First-principles data

DD-RSH-CAM predicts that ordered Ga0.5Al0.5N (Pmn21) (-4.5% biaxial strain in the (001) plane) has a computed band gap of 5.07 eV.
DFT (PBEsol) predicts that NaCaCdInBr6 (R3) has a static dielectric constant of 11.0.
DFT (PBEsol) predicts that Ti4NiZn (P4/mmm) has a lowest optical phonon at the zone centre (negative if imaginary) of 120.3 cm⁻¹, a resistivity from phonons at 300 K (in the basal plane) of 39.16 μΩ cm, a resistivity from phonons at 300 K (along c) of 78.58 μΩ cm, an electron-phonon coupling constant λ of 0.426 and an electrons' mean free path at 300 K of 3.326 nm.
DFT (PBEsol) predicts that B4P2AsSb (P-4m2) (remark: doubtful) has a static dielectric constant of 10.7.
PET-OMAD-S (machine-learned potential) gives Zr6Ga2Al (P-62m) a bulk modulus of 98 GPa.
PET-OMat-S (machine-learned potential) predicts that Y2O2Se (P-3m1) (+1.2% biaxial strain in the (0001) plane) has a volume of 17.8 Å³/atom.
r2SCAN-L gives AlHf4N4 (I4/m) a density of states within about 0.2 eV of the Fermi level of 0.453 states/eV per atom.
DFT (r2SCAN) gives Zn2SiO4 phase III (+1.5% shear strain between [001] and [010]) a computed band gap of 3.37 eV. In experiments on unstrained Zn2SiO4 (willemite, R-3), the band gap is 5.4 eV.
DFT (r2SCAN) gives ordered BiTe0.5S1.5 (P1) a transverse speed of sound in a polycrystal of 1.117 km/s and an elastic Debye temperature of 118.7 K.
DFT-LDA predicts that SrIn2P2 (R-3m) (remark: doubtful: the gap is so narrow that the bands may be inverted) has a mean electron effective mass of 0.05 m_e.
EAM (force field) gives MoTaW4 (Cmmm) a lowest optical phonon at the zone centre (negative if imaginary) of 127.9 cm⁻¹.
DFT (r2SCAN) gives VZnAl2 (I-4m2) (remark: without LO-TO splitting) a highest zone-center phonon frequency of 375 cm-1.
hybrid DFT (HSE06) predicts that Zn3Si (P63/mmc) (on the lattice of Cu3Si) has a density of states within about 0.2 eV of the Fermi level of 0.278 states/eV per atom.
PET-OMat-S+D3(BJ) (machine-learned potential) predicts that ordered Zn0.25Hg0.75S0.75Te0.25 (Pmn21) has a volume of 26.2 Å³/atom.
DFT-LDA predicts that In2Ni2Te (P-6m2) has a density of states within about 0.2 eV of the Fermi level of 0.722 states/eV per atom, a spin polarisation near the Fermi level of -5.13 % and a largest spin moment on one atom of 0.132 μB.
PBEsol+DMFT gives La2NiZnB (P4/mmm) a computed band gap of 0.00 eV.